DFT results

Formula	Symmetry	Case	Method	Remark	out-of-plane strain normal to (0001) [%]
MgPb3S3Se	R3m	+4.5% biaxial strain in the (0001) plane	r2SCAN meta-GGA	-	-4.237
RuTi2O6	P312	+1.5% biaxial strain in the (0001) plane	r2SCAN meta-GGA	-	-1.710
PdPt2Si4	R-3m	-1.6% biaxial strain in the (0001) plane	r2SCAN meta-GGA	-	1.029
rhombohedral Cd₅Zn₂Se₇	R3m	(0001) in-plane biaxial strain of +1.5%	HSE06 hybrid DFT	-	-1.129
rhombohedral W₄Cr₉	R3̄m	(0001) in-plane biaxial strain of -1.6%	r2SCAN meta-GGA	-	1.294
4H(a)-tantalum(IV) selenide	-	(0001) in-plane biaxial strain of +4.5%	r2SCAN+D3(BJ)	-	-2.317
rhombohedral AgNi₂IO₆	R3	(0001) in-plane biaxial strain of -2%	HSE06 hybrid DFT	not the ground state	1.769
hexagonal Zr₆FeGaSn	P6̄	(0001) in-plane biaxial strain of -1%	r2SCAN meta-GGA	-	0.954
rhombohedral ordered In₀.₂₅Al₀.₇₅Sb₀.₅As₀.₅	R3m	(0001) in-plane biaxial strain of -2.25%	HSE06 hybrid DFT	-	1.212
rhombohedral Sc₅AlGaN₇	R3m	(0001) in-plane biaxial strain of -1.5%	r2SCAN meta-GGA	-	0.587
InAl4N2P3	R3m	+2% biaxial strain in the (0001) plane	HSE06 hybrid DFT	-	-1.117
rhombohedral ordered Cd₀.₇₅Zn₀.₂₅S₀.₅Te₀.₅	R3m	(0001) in-plane biaxial strain of +1%	HSE06 hybrid DFT	-	-0.719
rhombohedral MnFeCoNi	R3m	(0001) in-plane biaxial strain of +3%	DFT (PBEsol)	-	-1.346
KRuO3	R-3	+1.5% biaxial strain in the (0001) plane	r2SCAN meta-GGA	-	-0.962
27H-carborundum	-	(0001) in-plane biaxial strain of +1%	HSE06 hybrid DFT	-	-0.198
hexagonal Fe₃Ir	P6₃/mmc	(0001) in-plane biaxial strain of +1.5%	r2SCAN meta-GGA	-	-0.820